crystal & case & theory & remark & mean initial-state Zn 1s binding-energy shift (of the 52 bonded to 4 O, relative to the mean of all) [eV] & mean initial-state Zn 1s binding-energy shift (of the 6 bonded to 5 O, relative to the mean of all) [eV] \\
\hline
amorphous Ga-Zn oxide (Ga:Zn = 1:5) & 60 Zn atoms, defect-free, quenched sample 5 & DFT (r2SCAN) & not checked against measurements; a learned potential made the glass & 0.00 & -0.18 \\